Simulation summary

Q: What does PET-OMat-S (machine-learned potential) give for Au3CuNi8 (space group #187) (remark: without LO-TO splitting)?
A: The highest phonon wavenumber at q = 0 (without LO–TO splitting) is 253 cm^-1.

Q: What does PET-OMat-S (machine-learned potential) give for CuMg2O6Rh (space group #146) (remark: without LO-TO splitting)?
A: The highest phonon wavenumber at q = 0 (without LO–TO splitting) is 581 cm^-1.

Task: estimate the PET-OMat-S (machine-learned potential) result for Sb2SeTeTi2 (space group #44) (remark: without LO-TO splitting).
Answer: highest phonon wavenumber at q = 0 (without LO–TO splitting) 272 cm^-1

Q: What does PBEsol give for ScZrP2 (space group P4/mmm) (remark: without LO-TO splitting)?
A: The highest phonon wavenumber at q = 0 (without LO–TO splitting) is 356 cm^-1.